We ran r2SCAN+U shifted to the HSE06 gap on double perovskite Pr₂CoTiO₆ and found that its principal refractive index at 589 nm (axis nearly normal to the ab plane) is 2.23, its index of refraction at 589 nm along a principal axis tilted 8° from a is 2.26 and its n (E ∥ b, λ = 589 nm) is 2.27. We ran r2SCAN+rVV10 shifted to the HSE06 gap on NbOIBr in C2 and found that its refractive index along a* (λ = 589 nm) is 2.61, its n (E ∥ b, λ = 589 nm) is 2.75 and its refractive index along the c axis at 589 nm is 3.59. We ran r2SCAN shifted to the HSE06 gap on calcite-type ScBO₃ and found that its ordinary refractive index at 589 nm is 1.86 and its refractive index along the c axis at 589 nm is 1.80. In experiments on it, the refractive index is 1.872 (calcite type, in the basal plane) and the refractive index is 1.78 (calcite type, along c). When rhombohedral Mg₃PN in R3̄c is calculated with r2SCAN shifted to the HSE06 gap, the ordinary refractive index at 589 nm is 2.98 and the refractive index along the c axis at 589 nm is 3.00. When tetragonal Eu₂H₂BrCl in P4mm is calculated with r2SCAN shifted to the HSE06 gap, the ordinary refractive index at 589 nm is 2.17 and the refractive index along the c axis at 589 nm is 2.09. When trigonal Ca₃Sb₂ in P3̄m1 is calculated with r2SCAN+rVV10 shifted to the HSE06 gap, the ordinary refractive index at 589 nm is 3.63 and the refractive index along the c axis at 589 nm is 3.73. When orthorhombic CIF₃ in Cmce is calculated with r2SCAN+rVV10 shifted to the HSE06 gap, the a-axis refractive index at 589 nm is 1.57, the n (E ∥ b, λ = 589 nm) is 1.72 and the refractive index along the c axis at 589 nm is 1.79. When monoclinic Mn(H₂PO₄)₂·2H₂O in P2₁/c is calculated with r2SCAN+U+rVV10 shifted to the HSE06 gap, the refractive index along a* (λ = 589 nm) is 1.54, the n (E ∥ b, λ = 589 nm) is 1.58 and the refractive index along the c axis at 589 nm is 1.59. When tetragonal Hf₃Ni₄Bi₂Sb₂ in I4̄2m is calculated with r2SCAN shifted to the HSE06 gap, the ordinary refractive index at 589 nm is 5.46 and the refractive index along the c axis at 589 nm is 5.48. We ran r2SCAN+rVV10 shifted to the HSE06 gap on Tl2AgScCl6 in R-3 and found that its ordinary refractive index at 589 nm is 2.02 and its refractive index along the c axis at 589 nm is 1.99. We ran r2SCAN shifted to the HSE06 gap on tetragonal Ag₃AsS₄ in I4̄2m and found that its ordinary refractive index at 589 nm is 3.12 and its refractive index along the c axis at 589 nm is 3.22. When monoclinic C₁₂H₁₇NO₄ in C2/c is calculated with r2SCAN+rVV10 shifted to the HSE06 gap, the n(589 nm) at 22° from c is 1.59, the n (E ∥ b, λ = 589 nm) is 1.65 and the index of refraction at 589 nm along a principal axis tilted 64° from a is 1.78. We ran r2SCAN+U+rVV10 shifted to the HSE06 gap on monoclinic LiMoBr₆ in C2/m and found that its n (E ∥ b, λ = 589 nm) is 1.59, its refractive index at 589 nm nearly parallel to a* is 2.14 and its n(589 nm) at 4° from c is 2.79. When tetragonal C₂₉H₂₈O₄ in I4̄ is calculated with r2SCAN+rVV10 shifted to the HSE06 gap, the ordinary refractive index at 589 nm is 1.72 and the refractive index along the c axis at 589 nm is 1.74. We ran r2SCAN shifted to the HSE06 gap on orthorhombic Ga₂GeS₄ in Cccm and found that its a-axis refractive index at 589 nm is 3.05, its n (E ∥ b, λ = 589 nm) is 3.20 and its refractive index along the c axis at 589 nm is 3.16. When Cs2CaPaSe4 in P2/m is calculated with r2SCAN+rVV10 shifted to the HSE06 gap, the n(589 nm) at 41° from c is 2.18, the n (E ∥ b, λ = 589 nm) is 2.25 and the index of refraction at 589 nm along a principal axis tilted 24° from a is 2.29.